{"formula": "Sn3STe5", "sg": "P3m1", "xc": "HSE06+D3(BJ)", "average DOS within approximately ±0.2 eV of the Fermi level [states/eV per atom]": 0.430}
{"formula": "Rh5Pt4 intermetallic", "sg": "I4/mmm", "case": "+1.5% strain applied along the [110] axis", "xc": "PBEsol", "average DOS within approximately ±0.2 eV of the Fermi level [states/eV per atom]": 1.720, "strain energy per atom [meV atom⁻¹]": 2.692, "applied uniaxial stress (σ > 0 for tension) [GPa]": 4.115}
{"formula": "Ni8Zn intermetallic", "sg": "I4/mmm", "case": "+2% strain applied along the [110] axis", "xc": "LDA", "average DOS within approximately ±0.2 eV of the Fermi level [states/eV per atom]": 1.669, "spin polarization around the Fermi energy [%]": -63.97, "largest atomic spin magnetic moment [μ_B]": 0.469}
{"formula": "Ca2HfNb3Ir4", "sg": "C222", "case": "at 6 GPa", "xc": "LDA", "average DOS within approximately ±0.2 eV of the Fermi level [states/eV per atom]": 0.387}
{"formula": "MoAl5 intermetallic", "sg": "R32", "xc": "LAK", "average DOS within approximately ±0.2 eV of the Fermi level [states/eV per atom]": 0.252}
{"formula": "InBi2", "sg": "P6/mmm", "xc": "LDA", "average DOS within approximately ±0.2 eV of the Fermi level [states/eV per atom]": 0.518}
{"formula": "Sc2SiSe", "sg": "R-3m", "xc": "r2SCAN", "average DOS within approximately ±0.2 eV of the Fermi level [states/eV per atom]": 0.182, "average band velocity magnitude at EF [10⁵ m/s]": 5.528}
{"formula": "iridium nickel silicide (IrNiSi)", "sg": "P4/nmm", "xc": "AM05+SOC", "average DOS within approximately ±0.2 eV of the Fermi level [states/eV per atom]": 0.776}
{"formula": "D023 MnPd3", "sg": "I4/mmm", "case": "biaxially strained by +2% in the (100) plane, cell otherwise fixed", "xc": "PBEsol", "average DOS within approximately ±0.2 eV of the Fermi level [states/eV per atom]": 0.930, "spin polarization around the Fermi energy [%]": -2.53, "largest atomic spin magnetic moment [μ_B]": 3.925, "strain energy per atom [meV atom⁻¹]": 12.28, "⟨σ∥⟩ (tension positive) [GPa]": 6.664, "experiment": "unstrained MnPd3 (tetragonal, I4/mmm): ordered moment = 4.1 μB (for Mn, 77 K)"}
{"formula": "Ni3Au2AgBi2 intermetallic", "sg": "Amm2", "xc": "OFR2", "average DOS within approximately ±0.2 eV of the Fermi level [states/eV per atom]": 0.576}
{"formula": "Ni2AuAgPb4 intermetallic", "sg": "P2/m", "case": "cell parameters taken from Ni2AuAgSn4", "xc": "BEEF-vdW", "average DOS within approximately ±0.2 eV of the Fermi level [states/eV per atom]": 0.487}
{"formula": "CrMn3Ni2 intermetallic", "sg": "Amm2", "xc": "r2SCAN", "average DOS within approximately ±0.2 eV of the Fermi level [states/eV per atom]": 1.243}
{"formula": "FeZn2InN", "sg": "P4/mmm", "xc": "PBEsol+SOC", "remark": "not the ground state", "average DOS within approximately ±0.2 eV of the Fermi level [states/eV per atom]": 0.520, "largest atomic spin magnetic moment [μ_B]": 0.646, "maximum absolute local orbital moment [μ_B]": 0.033}
{"formula": "scandium hafnium gold silicide (ScHfAu4Si2)", "sg": "Amm2", "case": "biaxial ε∥ = -0.8%, (001) plane", "xc": "r2SCAN", "average DOS within approximately ±0.2 eV of the Fermi level [states/eV per atom]": 0.253, "strain energy per atom [meV atom⁻¹]": 1.771, "⟨σ∥⟩ (tension positive) [GPa]": -2.079}
{"formula": "FeCo2Ga intermetallic", "sg": "P4/mmm", "xc": "LDA", "average DOS within approximately ±0.2 eV of the Fermi level [states/eV per atom]": 0.546, "average band velocity magnitude at EF [10⁵ m/s]": 3.292, "spin polarization around the Fermi energy [%]": 3.26, "largest atomic spin magnetic moment [μ_B]": 2.591, "magnetocrystalline anisotropy energy (MAE, easy axis positive) [meV atom⁻¹]": -0.061, "magneto-crystalline anisotropy energy (MAE) per volume (positive values favour an easy axis) [MJ/m³]": -0.892}
{"formula": "hafnium zirconium oxide (Hf5ZrO3)", "sg": "R3", "xc": "PBEsol", "average DOS within approximately ±0.2 eV of the Fermi level [states/eV per atom]": 0.261, "isotropic shear modulus μ (Hill approximation) [GPa]": 104.6, "Hill-averaged Young's modulus [GPa]": 264.3, "stiffness matrix element C11 [GPa]": 329.8, "stiffness matrix element C12 [GPa]": 105.2, "stiffness matrix element C13 [GPa]": 123.1}